Formula & Symmetry & System & experimental value & Functional & Calculated band gap [eV] \\
\hline
strontium cadmium hafnium oxide SrCdHf2O6 & No. 31 & - & - & HSE06 & 4.65 \\
lutetium scandium oxide LuSc3O6 & No. 24 & - & - & r2SCAN & 4.42 \\
yttrium manganese oxide Y3MnO6 & No. 36 & - & - & r2SCAN+U & 0.95 \\
SrCa2MnAsF5 & No. 186 & - & - & r2SCAN+U & 2.09 \\
niobium nitride Nb3N4 & No. 139 & - & - & r2SCAN & 0.00 \\
nickel silver arsenide Ni3AgAs3 & No. 166 & - & - & r2SCAN+rVV10 & 0.00 \\
Mg-Fe-Cu-Al compound MgFe3Cu2Al4 & No. 123 & - & - & r2SCAN+rVV10 & 0.00 \\
Li-Pt-Al compound Li2Pt5Al & No. 71 & - & - & r2SCAN & 0.00 \\
BaSn2 & P-3m1 & - & - & PBEsol & 0.00 \\
manganese aluminum germanide MnAl3Ge & No. 139 & - & - & r2SCAN & 0.00 \\
La2GeS & No. 123 & - & - & r2SCAN+rVV10 & 0.00 \\
LaMgCo2 & Pmma & - & - & PBEsol & 0.00 \\
aluminum tungsten oxide Al2WO6 & No. 136 & - & - & HSE06 & 3.05 \\
cesium mercury sulfide Cs2HgS2 & No. 12 & start: r²SCAN & - & GW (G0W0@r2SCAN) & 4.00 \\
AlPO4 (aluminum orthophosphate) & No. 44 & - & AlPO4 (phase not stated): optical gap = 8.1 eV & HSE06 & 5.83 \\
GdCu3O3 & R-3c & - & - & r2SCAN & 1.38 \\
Ba3MgMn6Cu2As6Te2 & No. 44 & - & - & HSE06 & 0.53 \\
Ba2ZnMoO6 & Fm-3m & start: r²SCAN & - & GW (G0W0@r2SCAN) & 3.83 \\
tungsten manganese boride WMnB & No. 63 & - & - & r2SCAN & 0.00 \\
nickel vanadium oxide NiV2O5 & No. 15 & - & - & r2SCAN+U & 0.91 \\
sodium ruthenium phosphide NaRu3P4 & No. 187 & NM calculation & - & r2SCAN+rVV10 & 0.00 \\
kesterite CZSiS & - & - & Cu2ZnSiS4 (phase not stated): optical gap = 3.25 eV (300 K, unpolarized light, optical absorption) & HSE06 & 2.99 \\
Al(N3)3 (aluminium azide) & No. 166 & start: HSE06 & - & GW (G0W0@HSE06) & 7.36 \\
MgNb2Si & P42/mmc & - & - & r2SCAN & 0.00 \\